r2SCAN gives tetragonal NiCu4Zn15 (P4/mmm) an interband ε2 (0.5 eV) of 46, an interband ε2 (0.75 eV) of 13, an interband ε2 (1 eV) of 8.0, an interband ε2 (1.25 eV) of 22, an interband ε2 (1.5 eV) of 29 and an interband ε2 (2 eV) of 19.

r2SCAN predicts that tetragonal Ca8Pd5Au (I-4) has a mean Bader basin volume (Ca) of 15.0 Å³, a mean Bader basin volume (Pd) of 38.1 Å³ and a mean Bader basin volume (Au) of 39.2 Å³.

r2SCAN gives monoclinic NaVTeO5 (P2_1/c) a bulk modulus of 39 GPa.

HSE06 predicts that tetragonal Rh2PtSn (P4/mmm) has a calculated band gap of 0.00 eV.

r2SCAN+rVV10 gives monoclinic RbLiPbI4 (P2_1/m) a band centre from the valence band top (filled shells, I 5p) of -1.21 eV.

r2SCAN predicts that monoclinic Zr4PdCu3 (Cm) has an absorption of a small sphere in water (400 to 700 nm) of 18 μm²/μm³ and an absorption of a small sphere in water (700 to 1350 nm) of 4.3 μm²/μm³.

r2SCAN predicts that orthorhombic Y2NiB10 (Pbam) has a field gradient Vzz (Y) of 0.99 ×10²¹ V/m², a field gradient's asymmetry (Y) of 0.60, a field gradient Vzz (Ni) of -4.98 ×10²¹ V/m², a field gradient's asymmetry (Ni) of 0.78, a quadrupole coupling size (Ni) of 19.5 MHz and a highest NQR line (Ni) of 10.7 MHz.

r2SCAN gives hexagonal Y2CuAuO4 (P-6m2) a r2SCAN gap without the coupling of 2.83 eV.